Calculated properties

formula; symmetry; method; result
PrCo4B; P6/mmm, no. 191; r2SCAN; "number of electrons in occupied 5d states per Pr atom 2.5; normalized first moment of the occupied Pr 5d projected density of states about EF -2.86 eV; number of electrons in occupied 3d states per Co atom 7.8; normalized first moment of the occupied Co 3d projected density of states about EF -2.35 eV; number of electrons in occupied 2p states per B atom 2.7; normalized first moment of the occupied B 2p projected density of states about EF -3.95 eV"
Nb4CrRu3; P4/mmm, no. 123; r2SCAN; "number of electrons in occupied 4d states per Nb atom 4.1; normalized first moment of the occupied Nb 4d projected density of states about EF -3.17 eV; number of electrons in occupied 3d states per Cr atom 5.2; normalized first moment of the occupied Cr 3d projected density of states about EF -1.81 eV; number of electrons in occupied 4d states per Ru atom 7.3; normalized first moment of the occupied Ru 4d projected density of states about EF -3.44 eV"
K2ZrAs2S6; P-3, no. 147; r2SCAN+rVV10; "number of electrons in occupied 3p states per K atom 6.0; occupied K 3p band centre relative to the VBM -12.85 eV; number of electrons in occupied 4d states per Zr atom 2.5; number of electrons in occupied 4s states per As atom 1.8; occupied As 4s band centre relative to the VBM -10.00 eV; number of electrons in occupied 4p states per As atom 2.8"
Y2IrSi; Amm2; r2SCAN; "number of electrons in occupied 4d states per Y atom 2.0; normalized first moment of the occupied Y 4d projected density of states about EF -2.24 eV; number of electrons in occupied 5d states per Ir atom 8.1; normalized first moment of the occupied Ir 5d projected density of states about EF -2.84 eV; number of electrons in occupied 3p states per Si atom 3.1; normalized first moment of the occupied Si 3p projected density of states about EF -2.85 eV"
PbZnNiO4; Imma; r2SCAN+U; "number of electrons in occupied 3d states per Ni atom 8.2; occupied Ni 3d band centre relative to the VBM -2.68 eV; number of electrons in occupied 2p states per O atom 5.1; occupied O 2p band centre relative to the VBM -2.99 eV"
Ni12Sn3As; P4/mmm, no. 123; r2SCAN; "number of electrons in occupied 4s states per As atom 1.7; normalized first moment of the occupied As 4s projected density of states about EF -12.71 eV; number of electrons in occupied 4p states per As atom 3.7; normalized first moment of the occupied As 4p projected density of states about EF -5.81 eV"
NdCuSb2; P4/nmm; r2SCAN; "number of electrons in occupied 5d states per Nd atom 2.3; normalized first moment of the occupied Nd 5d projected density of states about EF -2.63 eV; number of electrons in occupied 3d states per Cu atom 9.8; normalized first moment of the occupied Cu 3d projected density of states about EF -3.13 eV; number of electrons in occupied 5s states per Sb atom 1.6; normalized first moment of the occupied Sb 5s projected density of states about EF -9.56 eV"
YScIn2; P4/mmm; r2SCAN; "number of electrons in occupied 4d states per Y atom 2.3; normalized first moment of the occupied Y 4d projected density of states about EF -1.88 eV; number of electrons in occupied 3d states per Sc atom 1.8; normalized first moment of the occupied Sc 3d projected density of states about EF -1.36 eV; number of electrons in occupied 5s states per In atom 1.1; normalized first moment of the occupied In 5s projected density of states about EF -5.82 eV"
K2RuCl2F4; C2/m, no. 12; r2SCAN; "number of electrons in occupied 2p states per F atom 5.6; occupied F 2p band centre relative to the VBM -4.55 eV"
Sc5Ni2Ga5; C2/m, no. 12; r2SCAN; "number of electrons in occupied 3d states per Sc atom 1.8; normalized first moment of the occupied Sc 3d projected density of states about EF -1.68 eV; number of electrons in occupied 3d states per Ni atom 8.8; normalized first moment of the occupied Ni 3d projected density of states about EF -2.04 eV; number of electrons in occupied 4s states per Ga atom 1.2; normalized first moment of the occupied Ga 4s projected density of states about EF -6.63 eV"
CsK3As2O5; Cm, no. 8; r2SCAN; "number of electrons in occupied 5p states per Cs atom 5.9; occupied Cs 5p band centre relative to the VBM -7.64 eV; number of electrons in occupied 3p states per K atom 6.0; occupied K 3p band centre relative to the VBM -12.94 eV; number of electrons in occupied 4s states per As atom 1.2; occupied As 4s band centre relative to the VBM -7.26 eV"
Ca7Pd2Ag2; Imm2; r2SCAN; "number of electrons in occupied 4d states per Pd atom 9.7; normalized first moment of the occupied Pd 4d projected density of states about EF -2.93 eV; number of electrons in occupied 4d states per Ag atom 9.9; normalized first moment of the occupied Ag 4d projected density of states about EF -5.15 eV"
Sc3HfGa4; Pmma, no. 51; r2SCAN; "number of electrons in occupied 4p states per Ga atom 2.3; normalized first moment of the occupied Ga 4p projected density of states about EF -2.94 eV"
Y4NiPd3; Pmm2, no. 25; r2SCAN; "number of electrons in occupied 4d states per Y atom 2.0; normalized first moment of the occupied Y 4d projected density of states about EF -2.13 eV; number of electrons in occupied 3d states per Ni atom 8.9; normalized first moment of the occupied Ni 3d projected density of states about EF -1.58 eV; number of electrons in occupied 4d states per Pd atom 9.3; normalized first moment of the occupied Pd 4d projected density of states about EF -3.49 eV"
Ca8PdIn2; C2/m; r2SCAN; "number of electrons in occupied 4d states per Pd atom 9.7; normalized first moment of the occupied Pd 4d projected density of states about EF -2.82 eV; number of electrons in occupied 5s states per In atom 1.7; normalized first moment of the occupied In 5s projected density of states about EF -5.19 eV; number of electrons in occupied 5p states per In atom 3.9; normalized first moment of the occupied In 5p projected density of states about EF -1.11 eV"
NiGeAs; Pmn2_1, no. 31; r2SCAN; "number of electrons in occupied 3d states per Ni atom 8.8; normalized first moment of the occupied Ni 3d projected density of states about EF -2.66 eV; number of electrons in occupied 4s states per Ge atom 1.6; normalized first moment of the occupied Ge 4s projected density of states about EF -8.39 eV; number of electrons in occupied 4p states per Ge atom 2.6; normalized first moment of the occupied Ge 4p projected density of states about EF -3.60 eV"
Hf4GaC2Sb; P-6m2; r2SCAN; "number of electrons in occupied 5d states per Hf atom 3.0; number of electrons in occupied 4s states per Ga atom 1.2; normalized first moment of the occupied Ga 4s projected density of states about EF -5.99 eV; number of electrons in occupied 4p states per Ga atom 2.2; normalized first moment of the occupied Ga 4p projected density of states about EF -2.20 eV; number of electrons in occupied 2p states per C atom 3.3"
AgMnAuO4; Imma, no. 74; r2SCAN+U; "number of electrons in occupied 2p states per O atom 4.9; occupied O 2p band centre relative to the VBM -3.97 eV"
BaPt2Sn2; P2_1/m, no. 11; r2SCAN; "number of electrons in occupied 5p states per Ba atom 6.0; normalized first moment of the occupied Ba 5p projected density of states about EF -13.44 eV; number of electrons in occupied 5d states per Pt atom 9.2; normalized first moment of the occupied Pt 5d projected density of states about EF -3.26 eV; number of electrons in occupied 5s states per Sn atom 1.5; normalized first moment of the occupied Sn 5s projected density of states about EF -7.52 eV"
C6H9NO7S; P-1, no. 2; r2SCAN+rVV10; "number of electrons in occupied 2p states per N atom 2.0; occupied N 2p band centre relative to the VBM -7.16 eV; number of electrons in occupied 3p states per S atom 1.5; occupied S 3p band centre relative to the VBM -6.41 eV"
Mn3Rh4Sb; I4/mmm, no. 139; r2SCAN; "number of electrons in occupied 3d states per Mn atom 5.5; normalized first moment of the occupied Mn 3d projected density of states about EF -2.84 eV; number of electrons in occupied 4d states per Rh atom 8.5; normalized first moment of the occupied Rh 4d projected density of states about EF -2.84 eV; number of electrons in occupied 5s states per Sb atom 1.5; normalized first moment of the occupied Sb 5s projected density of states about EF -11.13 eV"
ZnInON; Pca2_1, no. 29; r2SCAN; "number of electrons in occupied 3d states per Zn atom 9.9; occupied Zn 3d band centre relative to the VBM -5.03 eV; number of electrons in occupied 5s states per In atom 0.7; occupied In 5s band centre relative to the VBM -5.40 eV; number of electrons in occupied 5p states per In atom 1.0; occupied In 5p band centre relative to the VBM -3.43 eV"
La2Pt6As; C2/m, no. 12; r2SCAN; "number of electrons in occupied 4s states per As atom 1.5; normalized first moment of the occupied As 4s projected density of states about EF -12.38 eV; number of electrons in occupied 4p states per As atom 3.4; normalized first moment of the occupied As 4p projected density of states about EF -5.11 eV"
HfNiPdIn; F-43m, no. 216; r2SCAN; "number of electrons in occupied 5d states per Hf atom 3.0; normalized first moment of the occupied Hf 5d projected density of states about EF -2.85 eV; number of electrons in occupied 3d states per Ni atom 8.9; normalized first moment of the occupied Ni 3d projected density of states about EF -1.86 eV; number of electrons in occupied 4d states per Pd atom 9.2; normalized first moment of the occupied Pd 4d projected density of states about EF -3.93 eV"
Ca2Au2Al6Si3; I4mm, no. 107; r2SCAN; "number of electrons in occupied 5d states per Au atom 9.5; normalized first moment of the occupied Au 5d projected density of states about EF -6.35 eV; number of electrons in occupied 3p states per Al atom 2.2; normalized first moment of the occupied Al 3p projected density of states about EF -4.44 eV; number of electrons in occupied 3p states per Si atom 3.3; normalized first moment of the occupied Si 3p projected density of states about EF -4.00 eV"
K3NaCr2Br9; P-3m1, no. 164; r2SCAN+U+rVV10; "number of electrons in occupied 3p states per K atom 6.0; occupied K 3p band centre relative to the VBM -13.72 eV; number of electrons in occupied 3d states per Cr atom 4.6; occupied Cr 3d band centre relative to the VBM -2.88 eV; number of electrons in occupied 4p states per Br atom 5.6; occupied Br 4p band centre relative to the VBM -2.82 eV"
RhPtCuZn; F-43m; r2SCAN; "number of electrons in occupied 3d states per Zn atom 10; normalized first moment of the occupied Zn 3d projected density of states about EF -6.85 eV"
LaY3V4O16; C222, no. 21; r2SCAN; "number of electrons in occupied 3d states per V atom 2.9; occupied V 3d band centre relative to the VBM -2.95 eV; number of electrons in occupied 2p states per O atom 4.8; occupied O 2p band centre relative to the VBM -1.88 eV"
HfTi2Ga4; I4/mmm, no. 139; r2SCAN; "number of electrons in occupied 5d states per Hf atom 3.0; normalized first moment of the occupied Hf 5d projected density of states about EF -1.95 eV; number of electrons in occupied 3d states per Ti atom 3.0; normalized first moment of the occupied Ti 3d projected density of states about EF -1.49 eV; number of electrons in occupied 4s states per Ga atom 1.0; normalized first moment of the occupied Ga 4s projected density of states about EF -6.97 eV"
CuSn2; Pnma; r2SCAN; "number of electrons in occupied 3d states per Cu atom 9.7; normalized first moment of the occupied Cu 3d projected density of states about EF -3.61 eV; number of electrons in occupied 5s states per Sn atom 1.6; normalized first moment of the occupied Sn 5s projected density of states about EF -6.88 eV; number of electrons in occupied 5p states per Sn atom 2.5; normalized first moment of the occupied Sn 5p projected density of states about EF -3.47 eV"
LaEuRu4Si4; P4/mmm, no. 123; r2SCAN; "number of electrons in occupied 5d states per La atom 2.1; normalized first moment of the occupied La 5d projected density of states about EF -2.84 eV; number of electrons in occupied 4f states per La atom 0.2; normalized first moment of the occupied La 4f projected density of states about EF -2.00 eV; number of electrons in occupied 5d states per Eu atom 1.7; normalized first moment of the occupied Eu 5d projected density of states about EF -3.31 eV"
ScPd2Al4; Pnma, no. 62; r2SCAN; "number of electrons in occupied 3d states per Sc atom 1.9; normalized first moment of the occupied Sc 3d projected density of states about EF -1.82 eV; number of electrons in occupied 4d states per Pd atom 9.3; normalized first moment of the occupied Pd 4d projected density of states about EF -4.30 eV; number of electrons in occupied 3p states per Al atom 2.2; normalized first moment of the occupied Al 3p projected density of states about EF -3.42 eV"